Computed values

* GeSi<sub>5</sub>C<sub>2</sub>(11-20) surface (No. 156), 6.7 Å thin film: HSE06 (remark: doubtful: this k-mesh is coarse for a metal) electron affinity 4.39 eV
* Sn3Se4 (C2/m), (001) surface, 6.2 Å film: HSE06 electron affinity 3.78 eV
* ZnCa<sub>2</sub>NAs(010) surface (No. 11), 5.7 Å thin film: WC electron affinity 2.33 eV
* Bi<sub>2</sub>Sb<sub>4</sub>S<sub>4</sub>Te<sub>5</sub> (No. 8), nanosheet, 1 monolayer: HSE12+SOC electron affinity 4.84 eV